Calculated properties

Compound & Case & Functional & Remark & ¹⁷O quadrupole coupling constant (C_Q) [MHz] \\
\hline
low-density a-InGaZnO4 (ρ = 4.75 g/cm³) & O atom (bonded to 2 In and 1 Ga; to 2 In, 1 Ga and 1 Zn without the defect; 2.31 Å from the defect) at an O vacancy (charge +2; the missing O was bonded to 2 In and 1 Ga; nearest metals In at 2.1 Å, In at 2.3 Å, Ga at 2.7 Å, Ga at 3.3 Å and Ga at 3.9 Å) & HSE06 on r2SCAN geometries & such values missed their lab check; a learned potential made the glass & 4.40 \\